Computed values

1. WC (space group P-6m2), free-standing 0.71 nm thick (0001) film, 5 atomic layers, both faces W-terminated, with 6.8 O atoms/nm² adsorbed in an ordered layer on the top face, 300 K, current along [11-20]: PBEsol + non-self-consistent spin-orbit coupling on rescaled r2SCAN geometries (remark: not checked against measurements) ballistic-limit G/W (chemical potential shift Δμ = -0.2 eV) 5.08 G₀/nm, ballistic-limit G/W (chemical potential shift Δμ = -0.1 eV) 4.71 G₀/nm, ballistic-limit G/W (chemical potential shift Δμ = +0.1 eV) 4.59 G₀/nm, ballistic-limit G/W (chemical potential shift Δμ = +0.2 eV) 4.49 G₀/nm
2. tantalum silicide (TaSi2) (space group P6_222), suspended (0001)-oriented film, 0.87 nm in thickness,, 4 atomic layers, 300 K, current along [11-20]: RPBE on rescaled r2SCAN geometries (remark: not checked against measurements) conductance per unit width in the ballistic limit 6.53 G₀/nm, ballistic conductance per unit cross-sectional area 0.573 ×10¹⁵ S/m², (G_bal/A)/(G_bal/A)_bulk 1.55, conductivity relative to bulk at the same constant relaxation time 1.29
3. zirconium silicide (ZrSi2) (space group Cmcm), suspended (110)-oriented film, 1.19 nm in thickness,, 20 atomic layers, both faces Si-terminated and cut 0.37 Å above the next Si layer, 300 K, current along [1-10]: PBEsol on rescaled r2SCAN geometries (remark: not checked against measurements) ballistic-limit G/W (chemical potential shift Δμ = -0.2 eV) 3.46 G₀/nm, ballistic-limit G/W (chemical potential shift Δμ = -0.1 eV) 3.13 G₀/nm, ballistic-limit G/W (chemical potential shift Δμ = +0.1 eV) 4.13 G₀/nm, ballistic-limit G/W (chemical potential shift Δμ = +0.2 eV) 4.04 G₀/nm
4. platinum silicide (Pt2Si) (space group I4/mmm), suspended (001)-oriented film, 1.29 nm in thickness,, 9 atomic layers, both faces Si-terminated, 300 K, current along [010]: RPBE on rescaled r2SCAN geometries (remark: not checked against measurements) conductance per unit width in the ballistic limit 6.34 G₀/nm, ballistic conductance per unit cross-sectional area 0.376 ×10¹⁵ S/m², (G_bal/A)/(G_bal/A)_bulk 0.770, conductivity relative to bulk at the same constant relaxation time 0.517
5. HfN (space group Fm-3m), free-standing 1.13 nm thick (100) film, 5 atomic layers, 300 K, current along [011]: r2SCAN (remark: not checked against measurements) conductance per unit width in the ballistic limit 13.8 G₀/nm, ballistic conductance per unit cross-sectional area 0.949 ×10¹⁵ S/m², (G_bal/A)/(G_bal/A)_bulk 0.822, conductivity relative to bulk at the same constant relaxation time 0.691
6. titanium silicide (TiSi2) (space group Fddd), suspended (010)-oriented film, 1.24 nm in thickness,, with a the shortest axis and c the longest, 18 atomic layers, both faces Si-terminated and cut 0.72 Å above the next Ti layer, with 4.9 Cl atoms/nm² adsorbed in an ordered layer on the top face, 300 K, current along [100]: RPBE on rescaled r2SCAN geometries (remark: not checked against measurements) ballistic-limit G/W (chemical potential shift Δμ = -0.2 eV) 8.35 G₀/nm, ballistic-limit G/W (chemical potential shift Δμ = -0.1 eV) 7.91 G₀/nm, ballistic-limit G/W (chemical potential shift Δμ = +0.1 eV) 6.25 G₀/nm, ballistic-limit G/W (chemical potential shift Δμ = +0.2 eV) 6.08 G₀/nm
7. niobium silicide (NbSi2) (space group P6_222), suspended (10-10)-oriented film, 1.62 nm in thickness,, 23 atomic layers, both faces Si-terminated and cut 0.66 Å above the next Si layer, 300 K, current along [0001]: PBEsol + non-self-consistent spin-orbit coupling on rescaled r2SCAN geometries (remark: not checked against measurements) ballistic-limit G/W (chemical potential shift Δμ = -0.2 eV) 4.68 G₀/nm, ballistic-limit G/W (chemical potential shift Δμ = -0.1 eV) 4.56 G₀/nm, ballistic-limit G/W (chemical potential shift Δμ = +0.1 eV) 5.13 G₀/nm, ballistic-limit G/W (chemical potential shift Δμ = +0.2 eV) 4.43 G₀/nm
8. WSi2 (space group I4/mmm), free-standing 2.95 nm thick (110) film, 13 atomic layers, 300 K, current along [1-10]: PBEsol + non-self-consistent spin-orbit coupling on rescaled r2SCAN geometries (remark: not checked against measurements) ballistic-limit G/W (chemical potential shift Δμ = -0.2 eV) 10.3 G₀/nm, ballistic-limit G/W (chemical potential shift Δμ = -0.1 eV) 9.06 G₀/nm, ballistic-limit G/W (chemical potential shift Δμ = +0.1 eV) 10.4 G₀/nm, ballistic-limit G/W (chemical potential shift Δμ = +0.2 eV) 10.4 G₀/nm
9. Re (space group P6_3/mmc), suspended (10-10)-oriented film, 0.72 nm in thickness,, 6 atomic layers, both faces Re-terminated and cut 0.80 Å above the next layer, 300 K, current along [1-210]: PBEsol + non-self-consistent spin-orbit coupling on rescaled r2SCAN geometries (remark: not checked against measurements) conductance per unit width in the ballistic limit 10.5 G₀/nm, ballistic conductance per unit cross-sectional area 1.14 ×10¹⁵ S/m², (G_bal/A)/(G_bal/A)_bulk 1.17, conductivity relative to bulk at the same constant relaxation time 0.976
10. tantalum nitride (TaN) (space group Fm-3m), suspended (100)-oriented film, 1.1 nm in thickness,, 5 atomic layers, 300 K, current along [001]: PBEsol + non-self-consistent spin-orbit coupling on rescaled r2SCAN geometries (remark: not checked against measurements) ballistic-limit G/W (chemical potential shift Δμ = -0.2 eV) 12.6 G₀/nm, ballistic-limit G/W (chemical potential shift Δμ = -0.1 eV) 12.9 G₀/nm, ballistic-limit G/W (chemical potential shift Δμ = +0.1 eV) 14.2 G₀/nm, ballistic-limit G/W (chemical potential shift Δμ = +0.2 eV) 14.0 G₀/nm
11. intermetallic Pd2Al3 (space group P-3m1), suspended (0001)-oriented film, 3.1 nm in thickness,, 30 atomic layers, both faces Al-terminated and cut 1.02 Å above the next Pd layer, 300 K, current along [11-20]: r2SCAN (remark: not checked against measurements) ballistic-limit G/W (chemical potential shift Δμ = -0.2 eV) 22.1 G₀/nm, ballistic-limit G/W (chemical potential shift Δμ = -0.1 eV) 22.0 G₀/nm, ballistic-limit G/W (chemical potential shift Δμ = +0.1 eV) 19.7 G₀/nm, ballistic-limit G/W (chemical potential shift Δμ = +0.2 eV) 19.8 G₀/nm
12. intermetallic Ru2Al3 (space group I4/mmm), suspended (101)-oriented film, 1.26 nm in thickness,, 21 atomic layers, both faces Al-terminated and cut 0.58 Å above the next Al layer, 300 K, current along [010]: PBEsol + non-self-consistent spin-orbit coupling on rescaled r2SCAN geometries (remark: not checked against measurements) ballistic-limit G/W (chemical potential shift Δμ = -0.2 eV) 8.47 G₀/nm, ballistic-limit G/W (chemical potential shift Δμ = -0.1 eV) 9.82 G₀/nm, ballistic-limit G/W (chemical potential shift Δμ = +0.1 eV) 7.73 G₀/nm, ballistic-limit G/W (chemical potential shift Δμ = +0.2 eV) 6.66 G₀/nm
13. intermetallic Os2Al3 (space group I4/mmm), suspended (110)-oriented film, 0.44 nm in thickness,, 2 atomic layers, 300 K, current along [1-1-1]: RPBE on rescaled r2SCAN geometries (remark: not checked against measurements) ballistic-limit G/W (chemical potential shift Δμ = -0.2 eV) 2.96 G₀/nm, ballistic-limit G/W (chemical potential shift Δμ = -0.1 eV) 2.91 G₀/nm, ballistic-limit G/W (chemical potential shift Δμ = +0.1 eV) 1.85 G₀/nm, ballistic-limit G/W (chemical potential shift Δμ = +0.2 eV) 1.65 G₀/nm
14. Ta2N (space group P-3m1), free-standing 1.78 nm thick (10-10) film, 20 atomic layers, both faces Ta-terminated and cut 0.89 Å above the next Ta layer, 300 K, current along [0001]: RPBE on rescaled r2SCAN geometries (remark: not checked against measurements; functionals differ widely on its moments) ballistic-limit G/W (chemical potential shift Δμ = -0.2 eV) 14.8 G₀/nm, ballistic-limit G/W (chemical potential shift Δμ = -0.1 eV) 15.9 G₀/nm, ballistic-limit G/W (chemical potential shift Δμ = +0.1 eV) 15.0 G₀/nm, ballistic-limit G/W (chemical potential shift Δμ = +0.2 eV) 15.0 G₀/nm
15. niobium arsenide (NbAs) (space group I4_1md), suspended (001)-oriented film, 2.95 nm in thickness,, 20 atomic layers, unlike faces with the top one Nb-terminated, with 8.3 N atoms/nm² adsorbed in an ordered layer on the top face, 300 K, current along the less conductive in-plane <100> axis: RPBE on rescaled r2SCAN geometries (remark: not checked against measurements) conductance per unit width in the ballistic limit 7.35 G₀/nm, ballistic conductance per unit cross-sectional area 0.192 ×10¹⁵ S/m², (G_bal/A)/(G_bal/A)_bulk 3.59, conductivity relative to bulk at the same constant relaxation time 2.93, ballistic conductance ratio G/G_clean (same crystallographic direction) 0.964
16. nickel silicide (Ni2Si) (space group Pnma), suspended (001)-oriented film, 1.05 nm in thickness,, 18 atomic layers, both faces Ni-terminated and cut 0.64 Å above the next Si layer, 300 K, current along [010]: PBEsol on rescaled r2SCAN geometries (remark: not checked against measurements) conductance per unit width in the ballistic limit 7.40 G₀/nm, ballistic conductance per unit cross-sectional area 0.546 ×10¹⁵ S/m², (G_bal/A)/(G_bal/A)_bulk 0.827, conductivity relative to bulk at the same constant relaxation time 0.640